DFT results

PBE predicts that orthorhombic NiGe has a formation energy per atom of -0.31 eV per atom.
LDA gives tetragonal yttrium scandium indium fluoride Y2ScInF12 (No. 121) (remark: doubtful: it includes the strain energy of another functional's geometry) a formation energy per atom of -3.78 eV per atom.
r2SCAN gives Ru2CoAl3 (Cmmm) a formation energy per atom of -0.66 eV per atom.
vdW-DF-cx gives LaAgW2O8 (C2/m) a formation energy per atom of -2.43 eV per atom.
PBE+D3 predicts that orthorhombic indium gallium arsenide InGaAs2 (No. 38) (remark: doubtful: it includes the strain energy of another functional's geometry) has a formation energy per atom of -0.29 eV per atom.
MACE-MPA-0 (machine-learned potential) predicts that Mg2CdZnO4 (Pmm2) has a formation energy per atom of -2.00 eV per atom.
PET-OMat-S (machine-learned potential) gives Ga3Al2NP4 (R3m) a formation energy per atom of -0.42 eV per atom.
rev-vdW-DF2 gives orthorhombic tungsten molybdenum selenide WMoSe4 (No. 51) (remark: doubtful: it includes the strain energy of another functional's geometry) a formation energy per atom of -0.61 eV per atom.